Calculated properties

Sc2Ge2Te5 (space group P-3m1), In substituting for Ge, 1 in 8 by rVV10 → energy of substitution -0.19 eV